DFT results

Task: estimate the DFT (PBEsol) result for Sc-doped polar orthorhombic HfO2 (Pca2₁) with Sc on 6.25% of cation sites and charge-compensating vacancies on 1.56% of O sites (epitaxially strained to the (001) plane of the polar phase at +2% biaxial strain, in its own lowest-energy orientation, single Hf30Sc2O63 SQS) (remark: not checked against measurements).
Answer: smallest pseudocubic lattice constant 4.960 angstrom, intermediate edge length of the pseudocubic cell 5.118 angstrom and longest pseudocubic lattice constant 5.326 angstrom

Q: What does DFT (r2SCAN) give for P21/c ZrO2 with Se substituting for 3.12% of the anions (Zr32O62Se2 supercell, zero stress) (remark: not checked against measurements)?
A: The smallest pseudocubic lattice constant is 5.181 angstrom, the intermediate edge length of the pseudocubic cell is 5.286 angstrom and the longest pseudocubic lattice constant is 5.302 angstrom.

Task: estimate the DFT (PBEsol) result for tetragonal Hf0.75Zr0.25O2:Ge (P42/nmc, Ge at 6.25% of cations) (zero pressure, one Hf23Zr7Ge2O64 SQS) (remark: not checked against measurements).
Answer: smallest pseudocubic lattice constant 5.044 angstrom, intermediate edge length of the pseudocubic cell 5.049 angstrom and longest pseudocubic lattice constant 5.187 angstrom

Q: What does DFT (r2SCAN) give for gadolinium-doped HfO2, antipolar orthorhombic phase (Pbca), 6.25% of cation sites doped, 1.56% of oxygen sites vacant as compensation (epitaxially strained to the (001) plane of the polar phase at +2% biaxial strain, in its own lowest-energy orientation, single Hf30Gd2O63 SQS) (remark: not checked against measurements)?
A: The smallest pseudocubic lattice constant is 4.969 angstrom, the intermediate edge length of the pseudocubic cell is 5.150 angstrom and the longest pseudocubic lattice constant is 5.372 angstrom.

Q: What does DFT (LDA) give for tetragonal Hf0.25Zr0.75O2:Ti (P42/nmc, Ti at 3.12% of cations) (zero pressure, one Zr24Hf7TiO64 SQS) (remark: not checked against measurements)?
A: The smallest pseudocubic lattice constant is 5.021 angstrom, the intermediate edge length of the pseudocubic cell is 5.021 angstrom and the longest pseudocubic lattice constant is 5.104 angstrom.

Task: estimate the r2SCAN+rVV10 result for the nonpolar orthorhombic Pbcn polymorph of HfO2 at cation fractions of 6.25% Sr and 6.25% W (zero pressure, one Hf28Sr2W2O64 SQS) (remark: not checked against measurements).
Answer: smallest pseudocubic lattice constant 4.979 angstrom, intermediate edge length of the pseudocubic cell 5.165 angstrom and longest pseudocubic lattice constant 5.625 angstrom

Task: estimate the r2SCAN+rVV10 result for cation-anion co-doped HfO2 (Al on 3.12% of metal sites, H on 1.56% of anion sites) in the antipolar orthorhombic Pbca phase (zero pressure, one Hf31AlO63H SQS) (remark: not checked against measurements).
Answer: smallest pseudocubic lattice constant 4.981 angstrom, intermediate edge length of the pseudocubic cell 5.031 angstrom and longest pseudocubic lattice constant 5.204 angstrom

Q: What does DFT (PBEsol) give for cation-anion co-doped ZrO2 (Y on 3.12% of metal sites, Cl on 1.56% of anion sites) in the antipolar orthorhombic Pbca phase (zero pressure, one Zr31YO63Cl SQS) (remark: not checked against measurements)?
A: The smallest pseudocubic lattice constant is 5.049 angstrom, the intermediate edge length of the pseudocubic cell is 5.093 angstrom and the longest pseudocubic lattice constant is 5.269 angstrom.

Q: What does DFT (PBEsol) give for orthorhombic antipolar ZrO2 (space group No. 61, Pbca) containing scandium on 12.5% and tungsten on 6.25% of its cation sites (zero pressure, one Zr26Sc4W2O64 SQS) (remark: not checked against measurements)?
A: The smallest pseudocubic lattice constant is 5.003 angstrom, the intermediate edge length of the pseudocubic cell is 5.056 angstrom and the longest pseudocubic lattice constant is 5.228 angstrom.

Q: What does DFT (r2SCAN) give for Ba-doped polar orthorhombic Hf0.5Zr0.5O2 (Pca2₁) with Ba on 3.12% of cation sites and charge-compensating vacancies on 1.56% of O sites (epitaxially strained to the (111) plane of the polar phase at +1% biaxial strain, in its own lowest-energy orientation, single Zr16Hf15BaO63 SQS) (remark: not checked against measurements)?
A: The smallest pseudocubic lattice constant is 5.077 angstrom, the intermediate edge length of the pseudocubic cell is 5.120 angstrom and the longest pseudocubic lattice constant is 5.310 angstrom.

Q: What does DFT (PBEsol) give for yttrium-doped HfO2, antipolar orthorhombic phase (Pbca), 6.25% of cation sites doped, 1.56% of oxygen sites vacant as compensation (epitaxially strained to the (111) plane of the polar phase at +1% biaxial strain, in its own lowest-energy orientation, single Hf30Y2O63 SQS) (remark: not checked against measurements)?
A: The smallest pseudocubic lattice constant is 5.061 angstrom, the intermediate edge length of the pseudocubic cell is 5.086 angstrom and the longest pseudocubic lattice constant is 5.243 angstrom.

Q: What does DFT (LDA) give for HfO2 in the monoclinic P21/c phase, Y substituting on 3.12% of cation sites and H on 1.56% of anion sites (zero pressure, one Hf31YO63H SQS) (remark: not checked against measurements)?
A: The smallest pseudocubic lattice constant is 5.060 angstrom, the intermediate edge length of the pseudocubic cell is 5.143 angstrom and the longest pseudocubic lattice constant is 5.225 angstrom.